Calculated properties

DFT (r2SCAN) run on amorphous InGaZnO4 cooled from the melt at 3 K/ps, In atom (neighbours O at 2.16, 2.16, 2.17, 2.22, 2.22 and 2.24 Å; nearest metal Ga at 3.05 Å; 5.52 Å from the defect) at an O vacancy holding one H (charge 0; as H on metal; the missing O was bonded to 2 In, 1 Ga and 1 Zn; nearest metals In at 1.6 Å, Ga at 2.3 Å, Zn at 2.3 Å, In at 2.4 Å and Ga at 3.4 Å) (remark: a learned potential made the glass; it may ionize in a larger cell; this form is never the stable one in HSE06) finished: s-projected atomic spin population (PAW sphere) = 0.003 electrons, np↑ − np↓ within the atomic PAW sphere = 0.000 electrons, d contribution to the atomic spin moment inside the PAW sphere = 0.000 electrons